When C_S defect in a free-standing 1T-HfS$_2$ monolayer is calculated with r²SCAN+rVV10 (remark: the same atoms are lower as another defect; not checked against measurements), the formation energy when neutral (from graphite and α-S) is 5.36 eV.
When CH3CNCH3 adsorbed on Co/Si-terminated CoSi2(110) is calculated with r²SCAN+rVV10//rev-vdW-DF2 (remark: the same calculation in rev-vdW-DF2 missed its lab check), the formation energy (against CH4(g), NH3(g) and H2(g)) is 2.22 eV.